Simulation summary

Calculations on AuAg4CuSn4 [Pm] (-0.5% biaxial strain in the (100) plane) with PBEsol yield an average volume per atom of 20.6 A^3/atom.